Within AM05, tetragonal MoPdNi₂Ge₂ (P4mm, no. 99) (-1% uniaxial strain along [001]) is found to have a density of states within about 0.2 eV of the Fermi energy of 0.850 states/eV per atom.
tetragonal MgTiRu₂ (P4/mmm, no. 123) was studied in HSE06, where its density of states within about 0.2 eV of the Fermi energy equals 0.594 states/eV per atom and its mean carrier speed at the Fermi energy equals 5.607 10⁵ m/s.